Computed values

- orthorhombic Nb₂Ru₂Zn (space group Cmcm): DFT-r2SCAN unscreened plasma energy of the conduction electrons 3.48 eV, lowest principal unscreened plasma frequency 2.59 eV, lowest plasmon energy ħω_pl 15.65 eV, total solar absorptance of an opaque surface 41 %, daylight transmittance of a 10 nm film 12 %, bandwidth of hyperbolic dispersion 0.00 eV